DFT results

compound; system; theory; remark; sphere-projected s population difference for the same atom (defective minus defect-free)
amorphous InGaO_x (In/Ga = 1/2); "In atom (with a share of the trapped electrons; neighbours O at 2.14, 2.18, 2.25 and 2.31 Å; nearest metal Ga at 2.71 Å; 1.82 Å from the defect) at an O vacancy (charge 0; the missing O was bonded to 1 In and 2 Ga; nearest metals Ga at 1.7 Å, In at 1.8 Å, Ga at 2.4 Å, Ga at 3.4 Å and Ga at 3.4 Å)"; r2SCAN; "a learned potential made the glass; it may ionize in a larger cell"; 0.18